Calculated properties

Formula  Space group  System  Theory  Distance from the Ta atom to its nearest neighbour, Sb (charge +1) [Å]  Displacement of the Ta atom from the lattice site (charge +1) [Å]  Distance from the Ta atom to its nearest neighbour, Sb (charge 0) [Å]  Displacement of the Ta atom from the lattice site (charge 0) [Å]
zinc-blende gallium antimonide  F-43m, No. 216  tantalum replacing gallium (Ta_Ga)  r²SCAN+rVV10  2.71  0.14  2.71  0.08